Simulation summary

Q: What does rev-vdW-DF2//r²SCAN+rVV10 give for the etch step (*O)2SiF2 + PF3(g) → (*O)SiF3 + *OPF2 (PF3 breaking the Si-O back bond; once the site has reacted with 1 HF) on α-cristobalite SiO2(101) with 4.9 single silanols per nm² (1.63 nm² cell) (remark: r2SCAN+rVV10 missed its lab check on barriers)?
A: The intrinsic activation barrier (referenced to the adsorbed reactants) is 1.81 eV, the E(TS) − E(separated reactants) is 1.57 eV, the reverse barrier height is 1.08 eV and the overall activation energy (maximum energy increase from any state to any subsequent state) is 1.81 eV.

Q: What does optB88-vdW//r²SCAN+rVV10 give for the reaction Si-H* + SiH3Me → Si-SiH2Me* + H2 (SiH3Me = methylsilane) on Si(110), with one H on each top Si atom (1.25 nm² cell) (remark: r2SCAN+rVV10 missed its lab check on barriers; a lower path may exist)?
A: The ΔE‡ (from the adsorbed state) is 2.51 eV and the apparent barrier (transition state vs. separated reactants) is 2.23 eV.